* a shorted capacitor of wurtzite Al0.67Sc0.33N (0001) between Mo(110) electrodes, 8 cation planes thick, ordered alloy with zigzag chains of the rarer cation, bcc Mo strained to fit the film, abrupt single-domain model, with 1 N removed and 1 O added for each outermost cation at its top interface, polarized away from the top interface: r2SCAN+rVV10 (remark: not checked against measurements; includes any change in the interface's reconstruction) energy change from the stoichiometric interface (relative to N2 and O2 at 0 K, uncorrected) -2.32 eV per N replaced